Computed values

Q: What does LDA give for the Fe-Pt-Mn compound Fe$_2$PtMn$_9$ (P4/mmm) (at the lattice parameters of Fe$_2$PtNi$_9$) (remark: doubtful)?
A: The DOS within ~0.4 eV of E$_F$ is 1.480 states/eV per atom.

Q: What does r2SCAN give for PbRuO3 (Imma)?
A: The DOS within ~0.4 eV of E$_F$ is 0.352 states/eV per atom, the spin polarization near the Fermi level is -62.87 % and the maximum site-projected spin moment is 1.087 μ_B.

Q: What does PBE give for niobium tungsten molybdenum germanide (NbWMo$_2$Ge$_8$) (Pmmm)?
A: The DOS within ~0.4 eV of E$_F$ is 0.313 states/eV per atom.

Q: What does LDA give for ordered Sn$_{0.5}$Si$_{1.5}$GeC (P3m1) (biaxial ε$_∥$ = +2%, (0001) plane)?
A: The DOS within ~0.4 eV of E$_F$ is 0.119 states/eV per atom, the energy difference ΔE with respect to the unstrained lattice is 9.558 meV per atom and the average of the two in-plane principal stresses (tension taken as positive) is 4.647 GPa.